PBE run on GeSi₂C₃ [P6₃mc] finished: effective mass of electrons = 0.44 m_0
PBEsol run on vacancy-ordered double perovskite Cs₂SnCl₆ finished: effective mass of electrons = 0.55 m_0
revTPSS run on Ba₂Sr₂TeSe₃ [P4/mmm], 1 + 1 superlattice finished: effective mass of electrons = 0.39 m_0
r2SCAN run on AlSbO₃ [Pm3̄m] finished: effective mass of electrons = 0.18 m_0
rev-vdW-DF2 run on ordered MoSe₀.₂₅Te₁.₇₅ [Pm] (remark: doubtful) finished: effective mass of electrons = 0.53 m_0
r2SCAN run on BaPbHf₂O₆ [P4/mmm] finished: effective mass of electrons = 0.82 m_0
PBE run on Cs₂Pb₂Br₃Cl₃ [R3̄m], 1 + 1 superlattice finished: effective mass of electrons = 0.21 m_0
LDA run on In₃GaTe₂S₂ [P3m1] finished: effective mass of electrons = 0.10 m_0